Computed values

[PBE0-D3(BJ)/SMD//B3LYP-D4 with no outer waters] the aqueous equilibrium [Fe(H2O)6]³⁺ + NO3⁻ ⇌ [Fe(NO3)(H2O)5]²⁺ + H2O, ligand, in any protonation state: nitrate (remark: the same calculation in ωB97M-V/SMD missed its lab check; the method's mean absolute error on like measurements is 8.8 log units): binding constant expressed as log10 K at 25 °C = 4.3
[transition-state theory on rev-vdW-DF2//r2SCAN+rVV10] Cu2O(100) with 5.6 bridging OH per nm² (a model of copper's native oxide), tetrakis(dimethylamido)hafnium adsorbed on a full inhibitor layer of bis(dimethylamino)dimethylsilane (bound by SiMe2(NMe2)2 + H* → SiC4H12N* + C2H7N; 1.4 per nm²), 1.43 nm² cell, gas at 10 Pa (remark: not checked against measurements; with estimated vibrations): common logarithm of the fraction of sites occupied by the intact molecule at equilibrium at 250 °C, disregarding reactions = -8.9